Computed values

With r2SCAN, we obtain for Ge4Y3 in Cmcm, #63 a ΔHf of -0.87 eV/atom.
With r²SCAN+rVV10, we obtain for C4H10N4O6 in P21/c a ΔHf of -0.76 eV/atom.
With r2SCAN, we obtain for Cu4Mg3Sc in P4/mmm, #123 a ΔHf of -0.11 eV/atom.
Calculations on BaO7Os2Rb2 in I4/mmm, #139 with r2SCAN yield a ΔHf of -1.72 eV/atom.
With r2SCAN, we obtain for Ge2MgNa4S6 in C2, #5 a ΔHf of -1.15 eV/atom.
Calculations on PdScSe3Y in Cmcm, #63 with r2SCAN yield a ΔHf of -1.63 eV/atom.
Calculations on SSn2Te in Pmc21, #26 with r²SCAN+rVV10 yield a ΔHf of -0.36 eV/atom.
Calculations on Br12Cs5Tl2 in P-1, #2 with r²SCAN+rVV10 yield a ΔHf of -1.28 eV/atom.
Calculations on Ca2CoNZn in P4/mmm, #123 with r2SCAN yield a ΔHf of -0.47 eV/atom.
With r2SCAN, we obtain for ErGa2 in P6/mmm, #191 a ΔHf of -0.73 eV/atom.
Calculations on ZrAu5Zn4 in P4/mmm with r2SCAN yield a ΔHf of -0.32 eV/atom.
Calculations on FeKO6Te in P312, #149 with r²SCAN+U yield a ΔHf of -1.31 eV/atom.
Calculations on CaLa2Y in R-3m, #166 with r2SCAN yield a ΔHf of 0.04 eV/atom.
Calculations on Au2Ga2Sb in P63/mmc, #194 with r2SCAN yield a ΔHf of -0.14 eV/atom.
Calculations on Cl6KNaPb in P-31c, #163 with r²SCAN+rVV10 yield a ΔHf of -1.51 eV/atom.
With r2SCAN, we obtain for CuMnPt2 in I4/mmm, #139 a ΔHf of -0.49 eV/atom.
Calculations on AmCuOTe in P4/nmm, #129 with r2SCAN yield a ΔHf of -1.72 eV/atom.
Calculations on Cu2PuBr8 in C2/m with r²SCAN+U+rVV10 yield a ΔHf of -0.89 eV/atom.
Calculations on LaScNi4 in F-43m with r2SCAN yield a ΔHf of -0.32 eV/atom.
Calculations on In7Te in Fm-3m, #225 with r2SCAN yield a ΔHf of -0.02 eV/atom.
With r2SCAN, we obtain for Au4Pd5Ti in C2/m, #12 a ΔHf of -0.30 eV/atom.
Calculations on Ni2RhSb6 in P-31m, #162 with r2SCAN yield a ΔHf of -0.26 eV/atom.
Calculations on MgPd3As2 in C2/m with r2SCAN yield a ΔHf of -0.46 eV/atom.
With r2SCAN, we obtain for Ga5In2Sn2 in C2/m, #12 a ΔHf of 0.11 eV/atom.